Simulation summary

Q: What does PET-OMat-S (machine-learned potential) give for Ba$_{2}$Os$_{2}$O$_{7}$ (space group Fd-3m, no. 227)?
A: The bulk modulus B$_{0}$ is 160 GPa.

Task: estimate the r2SCAN result for NbMoTi$_{2}$O$_{8}$ (space group C222, no. 21) (-3% biaxial strain in the (001) plane) (remark: doubtful: the average over energy may be far from the value at the Fermi level itself, and can even change the other way).
Answer: average DOS within approximately ±0.4 eV of the Fermi level 0.229 states/eV per atom

Q: What does r2SCAN give for LaFeC$_{2}$ (space group Cc, no. 9)?
A: The magnetic moment is 0.30 μ_B/atom.

Q: What does HSE06 give for Pb$_{5}$ZnS$_{3}$Te$_{3}$ (space group P3m1, no. 156) (on the lattice of Pb5CdS3Te3)?
A: The computed minimum direct band gap is 1.307 eV and the median energy of optical excitations is 3.067 eV.